First-principles data

1. Pd-Pt-Al compound Pd6Pt3Al in P2_1/m: r2SCAN meta-GGA resistivity times mean free path along worst axis 12.9 ×10⁻¹⁶ Ω m²
2. potassium lithium plutonium chloride KLiPuCl6 in P-31c: r2SCAN+U site moments (Pu) 3.86 μB
3. Sc-Ir-Ga compound Sc2IrGa6 in Cmmm: r2SCAN meta-GGA interband ε2 (0.5 eV) 48, interband ε2 (0.75 eV) 41, interband ε2 (1 eV) 36, interband ε2 (1.25 eV) 30, interband ε2 (1.5 eV) 26, interband ε2 (2 eV) 19
4. Ni4Pd2Pt in Cmmm: r2SCAN meta-GGA field gradient Vzz (Pd) -0.97 ×10²¹ V/m², field gradient's asymmetry (Pd) 0.18, quadrupole coupling size (Pd) 15.5 MHz, highest NQR line (Pd) 4.62 MHz
5. thallium manganese chromium fluoride Tl2MnCr3F12 in R-3m: HSE06 hybrid DFT computed gap of one spin 4.68 eV
6. bismuth iridium oxide Bi6IrO12 in R-3: r2SCAN shifted to the HSE06 gap refractive index at 589 nm (across c) 2.67, refractive index at 589 nm (along c) 1.90
7. strontium palladium silicide SrPd4Si2 in P4_2/mnm: r2SCAN meta-GGA width of hyperbolic range 0.00 eV, mean interband ε2 from 800 to 2500 nm 36
8. Ba-La-Ga compound BaLaGa in P4/nmm: r2SCAN meta-GGA interband ε2 (3 eV) 7.4, interband ε2 (5 eV) 4.0